Computed values

reaction Ru(C2H5)Cp(CO)2* → Ru(C2H4)Cp(CO)2* + H* on Ru(0001) precovered with 3.1 C2H5 per nm², supercell area of 1.59 nm²
functional: RPBE//rev-vdW-DF2
remark: the barrier may be too high, as the path starts above the reactants' lowest state
transition-state energy referenced to the vapour-phase reactant: 1.58 eV
difference in gas-referenced transition-state energy between the covered and clean surfaces (covered − clean): 0.94 eV

dissociation of adsorbed AlHI2 into adsorbed AlHI and I on Mo(110)
functional: r2SCAN+rVV10//rev-vdW-DF2
remark: the same calculation in rev-vdW-DF2 missed its lab check
transition-state energy referenced to the vapour-phase reactant: -4.36 eV

reaction SiH2Cl2* → SiH2Cl* + Cl* on Si-terminated C54-TiSi2(111) precovered with 10.3 Cl per nm², supercell area of 1.36 nm²
functional: optB88-vdW//rev-vdW-DF2
remark: the same calculation in rev-vdW-DF2 missed its lab check on clean surfaces' barriers; the layer has a lower arrangement that the search missed; the surface itself rearranges; counts from the reactant's rearranged layer; may include a further rebuilding of the surface; only an estimate, as no saddle converged
transition-state energy referenced to the vapour-phase reactant: 2.98 eV

the reaction Rh(C2H4)2(acac)* → Rh(C2H4)2* + acac* on Rh(211) precovered with 11.2 B per nm², 1.78 nm² cell, acac: acetylacetonate
functional: rev-vdW-DF2
remark: this method missed its lab check on clean surfaces' barriers; DFT didn't follow the whole path
transition-state energy referenced to the vapour-phase reactant: -2.14 eV

reaction IrCp(CO)2* → IrCp(CO)* + CO* on Ir(211)
functional: RPBE//rev-vdW-DF2
remark: it probably has a faster way to split
transition-state energy referenced to the vapour-phase reactant: -2.61 eV

reaction Al(iPr-amd)I2* → AlI2* + iPr-amd* on Al-terminated θ-CuAl2(001), iPr-amd: N,N'-diisopropylacetamidinate
functional: RPBE//rev-vdW-DF2
remark: the saddle has no imaginary mode on a rigid slab; the surface itself rearranges; further bonds break past the saddle
transition-state energy referenced to the vapour-phase reactant: 2.17 eV